Computed values

We ran DFT (r2SCAN) on W2IrPtNi2 (P4mm) and found that its GH is 113.5 GPa, its aggregate Young's modulus Y (VRH) is 300.2 GPa, its elastic stiffness constant C11 is 479.6 GPa, its elastic stiffness constant C12 is 156.0 GPa, its elastic stiffness constant C13 is 220.8 GPa and its elastic stiffness constant C33 is 378.3 GPa.

When MgCd2HgTe4 (P3m1) (P3m1 order with 40% unlike pairs) is calculated with SevenNet-0 (machine-learned potential), the cell volume per atom is 36.1 A^3/atom.